trigonal In2GaPAs2 [P3m1, No. 156], neutral In_As defect (next to 4 In), relative to the pure elements, supercell of 24 atoms
functional: PBE+D4
remark: doubtful: it includes the strain energy of another functional's geometry
E_f: 1.80 eV

HfZr3O8 [P-42m], neutral Cu interstitial, 24-atom cell, from the pure elements
functional: DFT-r2SCAN
remark: doubtful: it includes the strain energy of another functional's geometry
E_f: 6.10 eV

trigonal In2GaSb3 [P3m1, No. 156], neutral In_Ga defect, relative to the pure elements, supercell of 24 atoms
functional: DFT (LDA)
E_f: -0.03 eV

cubic GaAl3N4 [P-43m, No. 215], neutral Ga_Al defect, relative to the pure elements, supercell of 32 atoms
functional: DFT-PBEsol
E_f: 1.77 eV

cubic Ir4In5Ga3 [P-43m, No. 215], neutral H_i defect, relative to the pure elements, supercell of 48 atoms
functional: PET-OMAD-S (machine-learned potential)
E_f: 0.15 eV

tetragonal FePtNi6 [P4/mmm, No. 123], neutral V_Ni defect (next to 8 Ni and 4 Pt), relative to the pure elements, supercell of 32 atoms
functional: PET-OMat-S (machine-learned potential)
E_f: 1.27 eV

tetragonal Zr2Ir [I4/mcm, No. 140], neutral Zr_Ir defect, 24-atom simulation cell, Zr-rich chemical potentials
functional: DFT-PBEsol
E_f: 1.09 eV

rhombohedral Li2Mg4PtNi [R-3m, No. 166], neutral V_Li defect, relative to the pure elements, supercell of 32 atoms
functional: DFT (LDA)
remark: doubtful: it includes the strain energy of another functional's geometry
E_f: 0.83 eV

trigonal GeSi2C3 [P3m1, No. 156], neutral V_Ge defect, relative to the pure elements, supercell of 24 atoms
functional: r²SCAN+D3(BJ)
remark: doubtful: it includes the strain energy of another functional's geometry
E_f: 6.34 eV

monoclinic IrPt2PdSi4 [Pm, No. 6], neutral Ir_Pt defect (next to 2 Pd, 2 Pt and 6 Si), relative to the pure elements, supercell of 32 atoms
functional: DFT-r2SCAN
remark: doubtful: it includes the strain energy of another functional's geometry
E_f: -0.15 eV

rhombohedral BiSbTe3 [R3m, No. 160], neutral V_Te defect (next to 3 Bi and 3 Sb), relative to the pure elements, supercell of 35 atoms
functional: PBE+D3
remark: doubtful: it includes the strain energy of another functional's geometry
E_f: 1.59 eV

tetragonal RuPd2NiGe2 [P-4m2, No. 115], neutral V_Ni defect, relative to the pure elements, supercell of 24 atoms
functional: SevenNet-0 (machine-learned potential)
E_f: 0.27 eV

GeBi4Te7 [P-3m1], neutral Ge-on-Bi antisite (site 1 of 2), 36-atom cell, from the pure elements
functional: r²SCAN+rVV10
E_f: 1.01 eV

GeSi2C2Sn [I-4m2], neutral Si vacancy, 30-atom cell, from the pure elements
functional: BLYP
remark: doubtful: it includes the strain energy of another functional's geometry
E_f: 0.05 eV

rhombohedral BaTiO3 [R3m], neutral Ti vacancy, under +1.2% of biaxial strain in the (0001) plane, 35-atom cell, from the pure elements
functional: MACE-MPA-0 (machine-learned potential)
E_f: 13.05 eV

tetragonal Ga2AlN3 [I-4m2, No. 119], neutral Ga_Al defect, relative to the pure elements, supercell of 30 atoms
functional: DFT-PBEsol
E_f: 1.75 eV